Computed values

r2SCAN on r2SCAN+rVV10 geometries gives a surface Ir atom (bonded to 9 Ir, and to Ru of the adsorbate; level with the adsorbate-free surface's top heavy atom; one of 3 alike) beside intact adsorbed RuCp2 on bare Ir(111) (coverage 0.98 per nm²) (remark: partly dissociated, with a bond stretched by over 18%; at best metastable, as a reacted form is lower) a Bader charge on Ir in the ground state of -0.10 e, a Bader charge on core-ionised Ir, counting the hole's positive charge of -0.26 e and a difference between the highest and lowest initial-state Ir 4f7/2 shifts of like atoms of 0.22 eV.